PBEsol+DMFT predicts that TaNbMnB₄ [Imm2] has a largest long-lived d-shell local moment in the paramagnetic state of 1.883 μ_B and a maximum instantaneous local moment of a d shell of 2.514 μ_B.

PBEsol+DMFT gives Fe₄IrCoSi₂ [P-4m2] a largest long-lived d-shell local moment in the paramagnetic state of 2.488 μ_B and a maximum instantaneous local moment of a d shell of 2.710 μ_B.

PBEsol+DMFT gives YFe2GeP [I4mm] a largest long-lived d-shell local moment in the paramagnetic state of 0.241 μ_B and a maximum instantaneous local moment of a d shell of 1.694 μ_B.

PBEsol+DMFT gives F substituting for O (site 3 of 4) in Bi2Fe4O9 [Pbam] (1 in 18) (remark: not the ground state) a largest long-lived d-shell local moment in the paramagnetic state of 4.751 μ_B and a maximum instantaneous local moment of a d shell of 4.774 μ_B.

PBEsol+DMFT predicts that the FePt₂Au (110) surface [P4/mmm] (7.8 Å thick film) has a largest long-lived d-shell local moment in the paramagnetic state of 2.921 μ_B and a maximum instantaneous local moment of a d shell of 3.061 μ_B.

PBEsol+DMFT predicts that Hf₄Mn₂Fe₅Co [C2/m] has a largest long-lived d-shell local moment in the paramagnetic state of 1.100 μ_B, a maximum instantaneous local moment of a d shell of 2.288 μ_B and a quasiparticle mass enhancement of 1.863.

PBEsol+DMFT predicts that Br substituting for Se (next to 2 Au and 1 Mn) in MnAuSe4 [P2/m] (6.25% Br) has a largest long-lived d-shell local moment in the paramagnetic state of 2.557 μ_B and a maximum instantaneous local moment of a d shell of 2.918 μ_B.

PBEsol+DMFT predicts that W2VSnS8 [Imm2] has a largest long-lived d-shell local moment in the paramagnetic state of 0.962 μ_B and a maximum instantaneous local moment of a d shell of 1.942 μ_B.

PBEsol+DMFT predicts that the Y₄Ru₂Ag (10-11) surface [R-3m] (8.2 Å thick film) has a largest long-lived d-shell local moment in the paramagnetic state of 0.042 μ_B, a maximum instantaneous local moment of a d shell of 1.457 μ_B and a quasiparticle mass enhancement of 1.037.

PBEsol+DMFT predicts that Liᵢ⁰ in Cu₂MnGeSe₄ [I-42m] (32-atom supercell) has a largest long-lived d-shell local moment in the paramagnetic state of 4.375 μ_B and a maximum instantaneous local moment of a d shell of 4.424 μ_B.

PBEsol+DMFT predicts that Pd(W) in hP12-WB₂ (6.25% Pd-doped) has a largest long-lived d-shell local moment in the paramagnetic state of 0.018 μ_B and a maximum instantaneous local moment of a d shell of 0.885 μ_B.

PBEsol+DMFT gives CrCo7 [P-6m2] a largest long-lived d-shell local moment in the paramagnetic state of 0.607 μ_B and a maximum instantaneous local moment of a d shell of 2.104 μ_B.

PBEsol+DMFT gives a neutral Ti vacancy in TiIrAl3 [Pm-3m] (30-atom cell) a largest long-lived d-shell local moment in the paramagnetic state of 0.449 μ_B and a maximum instantaneous local moment of a d shell of 1.716 μ_B.

PBEsol+DMFT predicts that Zr₆FeGa₂ [P-62m] has a largest long-lived d-shell local moment in the paramagnetic state of 0.187 μ_B, a maximum instantaneous local moment of a d shell of 1.762 μ_B and a quasiparticle mass enhancement of 1.043.

PBEsol+DMFT gives Mn₅Si₃ [P6₃/mcm] a largest long-lived d-shell local moment in the paramagnetic state of 0.996 μ_B and a maximum instantaneous local moment of a d shell of 2.176 μ_B.

PBEsol+DMFT predicts that a (001) thin film of Fe₂AgS₃ (≈11 Å thick, S → Se substitution at the outermost S sites) has a largest long-lived d-shell local moment in the paramagnetic state of 2.301 μ_B and a maximum instantaneous local moment of a d shell of 2.634 μ_B.